{"compound": "amorphous In-Ga oxide (In:Ga = 3:1)", "system": "O atom (of a hydroxyl; neighbours Ga at 2.11 Å (which has 6 O), In at 2.27 Å (6 O), In at 2.57 Å (6 O); H at 0.974 Å; 0.97 Å from the defect) at interstitial H (charge +1; as a hydroxyl; nearest metals Ga at 2.4 Å, In at 2.6 Å, In at 2.7 Å, In at 2.8 Å and In at 3.1 Å), 1 eV broadening, energy scale calibrated to ZnO's measured peak", "method": "LAK with a full core hole on r²SCAN geometries", "remark": "such values missed their lab check; a learned potential made the glass", "photon energy at which the O K-edge absorption cross section first reaches 0.25 Mb [eV]": 533.57, "O K-edge XAS intensity-weighted average energy (IWAE, 528–548 eV) [eV]": 539.41, "energy of the 1st of 3 peaks in the oxygen K-edge X-ray absorption spectrum [eV]": 536.7, "O K-edge NEXAFS peak energy (2nd peak out of 3) [eV]": 541.3, "O K-edge XANES peak position (peak 3 of 3) [eV]": 544.9}
{"compound": "amorphous In-Ga-Zn oxide (In:Ga:Zn = 3:1:2)", "system": "O atom (neighbours Zn at 1.98 Å (which has 4 O), Zn at 1.99 Å (5 O), In at 2.12 Å (6 O), In at 2.26 Å (5 O)), defect-free, quenched sample 6, 1 eV broadening, energy scale calibrated to ZnO's measured peak", "method": "LAK with a full core hole on r²SCAN geometries", "remark": "such values missed their lab check; a learned potential made the glass", "photon energy at which the O K-edge absorption cross section first reaches 0.25 Mb [eV]": 531.84, "O K-edge XAS intensity-weighted average energy (IWAE, 528–548 eV) [eV]": 538.31, "energy of the 1st of 3 peaks in the oxygen K-edge X-ray absorption spectrum [eV]": 535.2, "O K-edge NEXAFS peak energy (2nd peak out of 3) [eV]": 537.6, "O K-edge XANES peak position (peak 3 of 3) [eV]": 543.5}
{"compound": "amorphous indium-gallium oxide (1:2 In:Ga)", "system": "O atom (neighbours Ga at 1.87 Å (which has 4 O), Ga at 1.88 Å (4 O), Ga at 1.91 Å (4 O)), no defects, quench #5, broadening = 1 eV, energy calibrated to expt. ZnO peak", "method": "r²SCAN with a full core hole", "remark": "such values missed their lab check; a learned potential made the glass", "photon energy at which the O K-edge absorption cross section first reaches 0.25 Mb [eV]": 533.14, "O K-edge XAS intensity-weighted average energy (IWAE, 528–548 eV) [eV]": 538.62, "energy of the 1st of 2 peaks in the oxygen K-edge X-ray absorption spectrum [eV]": 534.6, "O K-edge NEXAFS peak energy (2nd peak out of 2) [eV]": 537.7}
{"compound": "amorphous In-Ga-Zn oxide (In:Ga:Zn = 3:1:1)", "system": "O atom (neighbours Ga at 1.92 Å (which has 5 O), In at 2.08 Å (4 O), Zn at 2.09 Å (5 O), In at 2.22 Å (6 O)), defect-free, quenched sample 8, 1 eV broadening, energy scale calibrated to ZnO's measured peak", "method": "r²SCAN with a full core hole", "remark": "such values missed their lab check; a learned potential made the glass", "photon energy at which the O K-edge absorption cross section first reaches 0.25 Mb [eV]": 532.00, "O K-edge XAS intensity-weighted average energy (IWAE, 528–548 eV) [eV]": 538.44, "energy of the 1st of 3 peaks in the oxygen K-edge X-ray absorption spectrum [eV]": 535.2, "O K-edge NEXAFS peak energy (2nd peak out of 3) [eV]": 537.4, "O K-edge XANES peak position (peak 3 of 3) [eV]": 542.2}
{"compound": "a-In–Ga–Zn–O with cation ratio In:Ga:Zn = 2:2:1", "system": "O atom (neighbours Ga at 1.85 Å (which has 4 O), Ga at 1.91 Å (5 O), In at 2.27 Å (6 O)), no defects, quench #5, broadening = 1 eV, energy calibrated to expt. ZnO peak", "method": "r²SCAN with a full core hole", "remark": "such values missed their lab check; a learned potential made the glass", "photon energy at which the O K-edge absorption cross section first reaches 0.25 Mb [eV]": 532.53, "O K-edge XAS intensity-weighted average energy (IWAE, 528–548 eV) [eV]": 538.42, "energy of the 1st of 4 peaks in the oxygen K-edge X-ray absorption spectrum [eV]": 534.4, "O K-edge NEXAFS peak energy (2nd peak out of 4) [eV]": 536.4, "O K-edge XANES peak position (peak 3 of 4) [eV]": 540.5, "energy of the 4th of 4 peaks in the oxygen K-edge X-ray absorption spectrum [eV]": 543.6}
{"compound": "a-In–Ga–Zn–O with cation ratio In:Ga:Zn = 1:2:1", "system": "O atom (neighbours Ga at 1.81 Å (which has 4 O), Ga at 1.86 Å (4 O)), no defects, quench #8, broadening = 1 eV, energy calibrated to expt. ZnO peak", "method": "r²SCAN with a full core hole", "remark": "such values missed their lab check; a learned potential made the glass", "photon energy at which the O K-edge absorption cross section first reaches 0.25 Mb [eV]": 531.96, "O K-edge XAS intensity-weighted average energy (IWAE, 528–548 eV) [eV]": 538.57, "energy of the 1st of 4 peaks in the oxygen K-edge X-ray absorption spectrum [eV]": 535.1, "O K-edge NEXAFS peak energy (2nd peak out of 4) [eV]": 537.0, "O K-edge XANES peak position (peak 3 of 4) [eV]": 538.6, "energy of the 4th of 4 peaks in the oxygen K-edge X-ray absorption spectrum [eV]": 546.2}
{"compound": "a-In–Ga–Zn–O with cation ratio In:Ga:Zn = 2:1:2", "system": "O atom (neighbours Ga at 1.91 Å (which has 4 O), Zn at 2.02 Å (4 O), Zn at 2.15 Å (4 O), In at 2.18 Å (5 O); 2.38 Å from the defect) at an O vacancy (charge +2; the missing O was bonded to 1 In, 1 Ga and 2 Zn; nearest metals Ga at 2.1 Å, Zn at 2.4 Å, In at 2.6 Å, Zn at 2.8 Å and In at 3.1 Å), 1 eV broadening, energies calibrated against the measured ZnO peak", "method": "r²SCAN with half a core hole", "remark": "such values missed their lab check; a learned potential made the glass; includes a lasting rearrangement of the glass", "photon energy at which the O K-edge absorption cross section first reaches 0.25 Mb [eV]": 532.02, "O K-edge XAS intensity-weighted average energy (IWAE, 528–548 eV) [eV]": 538.72, "energy of the 1st of 4 peaks in the oxygen K-edge X-ray absorption spectrum [eV]": 534.5, "O K-edge NEXAFS peak energy (2nd peak out of 4) [eV]": 536.7, "O K-edge XANES peak position (peak 3 of 4) [eV]": 540.5, "energy of the 4th of 4 peaks in the oxygen K-edge X-ray absorption spectrum [eV]": 546.4}
{"compound": "amorphous In-Ga oxide (In:Ga = 1:5)", "system": "O atom (neighbours Ga at 1.84 Å (which has 4 O), In at 2.13 Å (5 O), In at 2.18 Å (6 O); 2.51 Å from the defect) at an O vacancy (charge 0; the missing O was bonded to 1 In and 2 Ga; nearest metals Ga at 1.5 Å, Ga at 1.7 Å, In at 2.2 Å, Ga at 3.5 Å and Ga at 3.6 Å), 1 eV broadening, energy scale calibrated to ZnO's measured peak", "method": "r²SCAN with a full core hole", "remark": "such values missed their lab check; a learned potential made the glass", "photon energy at which the O K-edge absorption cross section first reaches 0.25 Mb [eV]": 531.85, "O K-edge XAS intensity-weighted average energy (IWAE, 528–548 eV) [eV]": 538.15, "energy of the 1st of 3 peaks in the oxygen K-edge X-ray absorption spectrum [eV]": 533.6, "O K-edge NEXAFS peak energy (2nd peak out of 3) [eV]": 535.9, "O K-edge XANES peak position (peak 3 of 3) [eV]": 539.5}
{"compound": "amorphous In-Ga-Zn oxide (In:Ga:Zn = 1:1:4)", "system": "O atom (neighbours Ga at 1.89 Å (which has 4 O), Zn at 1.95 Å (4 O), Zn at 2.12 Å (5 O), Zn at 2.17 Å (4 O)), defect-free, quenched sample 5, 1 eV broadening, energy scale calibrated to ZnO's measured peak", "method": "r²SCAN with a full core hole", "remark": "such values missed their lab check; a learned potential made the glass", "photon energy at which the O K-edge absorption cross section first reaches 0.25 Mb [eV]": 532.38, "O K-edge XAS intensity-weighted average energy (IWAE, 528–548 eV) [eV]": 538.47, "energy of the 1st of 2 peaks in the oxygen K-edge X-ray absorption spectrum [eV]": 535.5, "O K-edge NEXAFS peak energy (2nd peak out of 2) [eV]": 537.0}
{"compound": "amorphous In2O3", "system": "O atom (neighbours In at 2.08 Å (which has 5 O), In at 2.16 Å (5 O), In at 2.23 Å (5 O), In at 2.24 Å (4 O); 2.61 Å from the defect) at an O vacancy (charge 0; the missing O was bonded to 4 In; nearest metals In at 1.7 Å, In at 2.0 Å, In at 2.3 Å, In at 2.7 Å and In at 3.4 Å), 1 eV broadening, energy scale calibrated to ZnO's measured peak", "method": "LAK with a full core hole on r²SCAN geometries", "remark": "such values missed their lab check; a learned potential made the glass", "photon energy at which the O K-edge absorption cross section first reaches 0.25 Mb [eV]": 531.36, "O K-edge XAS intensity-weighted average energy (IWAE, 528–548 eV) [eV]": 538.50, "energy of the 1st of 4 peaks in the oxygen K-edge X-ray absorption spectrum [eV]": 532.8, "O K-edge NEXAFS peak energy (2nd peak out of 4) [eV]": 535.8, "O K-edge XANES peak position (peak 3 of 4) [eV]": 539.8, "energy of the 4th of 4 peaks in the oxygen K-edge X-ray absorption spectrum [eV]": 545.6}
{"compound": "amorphous Ga-Zn oxide (Ga:Zn = 2:1)", "system": "O atom (neighbours Ga at 1.94 Å (which has 4 O), Ga at 1.96 Å (4 O), Ga at 1.99 Å (4 O)), defect-free, quenched sample 3, 1 eV broadening, energy scale calibrated to ZnO's measured peak", "method": "r²SCAN with a full core hole", "remark": "such values missed their lab check; a learned potential made the glass", "photon energy at which the O K-edge absorption cross section first reaches 0.25 Mb [eV]": 533.02, "O K-edge XAS intensity-weighted average energy (IWAE, 528–548 eV) [eV]": 538.31, "energy of the 1st of 2 peaks in the oxygen K-edge X-ray absorption spectrum [eV]": 534.5, "O K-edge NEXAFS peak energy (2nd peak out of 2) [eV]": 538.4}
{"compound": "amorphous gallium-zinc oxide (1:2 Ga:Zn)", "system": "O atom (neighbours Ga at 1.91 Å (which has 4 O), Zn at 2.00 Å (4 O), Zn at 2.00 Å (4 O), Zn at 2.04 Å (4 O)), no defects, quench #5, broadening = 1 eV, energy calibrated to expt. ZnO peak", "method": "r²SCAN with half a core hole", "remark": "such values missed their lab check; a learned potential made the glass", "photon energy at which the O K-edge absorption cross section first reaches 0.25 Mb [eV]": 532.54, "O K-edge XAS intensity-weighted average energy (IWAE, 528–548 eV) [eV]": 539.09, "energy of the 1st of 3 peaks in the oxygen K-edge X-ray absorption spectrum [eV]": 534.5, "O K-edge NEXAFS peak energy (2nd peak out of 3) [eV]": 536.3, "O K-edge XANES peak position (peak 3 of 3) [eV]": 539.2}